Computed values

amorphous Al<sub>2</sub>O<sub>3</sub> surface at a coverage of 7.2 F atoms per nm², surface Al atom (bonded to F and 4 O, and to As of the adsorbate; 1.8 Å below the adsorbate-free surface's top heavy atom) beside intact adsorbed AsH3, coverage 0.90 per nm²; r2SCAN ΔSCF on r2SCAN+rVV10 geometries (remark: its lab check passed, but had no case like this; one small patch, and a learned potential made the glass; the surface is metastable, as it has a lower form); XPS chemical shift of Al 2p3/2 from the substrate component: 0.55 eV; Al 2p3/2 core-level shift excluding final-state screening, relative to the same line of the substrate: 0.61 eV; final-state (screening) contribution to the Al 2p3/2 binding energy shift from the substrate line: -0.06 eV